First-principles data

ruthenium replacing one titanium atom 1.0 Å below the silicon-terminated (021) face of C49-TiSi₂, cell axes ordered a < c < b by r²SCAN+rVV10 on rescaled rev-vdW-DF2 geometries (remark: the same calculation in rev-vdW-DF2 missed its lab check on pure metals; the real surface would probably be partly covered by its own adatoms) => Ru-for-Ti substitution energy vs. solid ruthenium and titanium 0.45 eV, seg. energy (ref. like site at depth 4.5 Å, negative favors this site) -1.42 eV
stepped Mo(321) with one Mo atom at a depth of 4.0 Å replaced by Nb by BEEF-vdW on rescaled rev-vdW-DF2 geometries (remark: the same calculation in rev-vdW-DF2 missed its lab check on pure metals) => Nb-for-Mo substitution energy vs. solid niobium and molybdenum -0.37 eV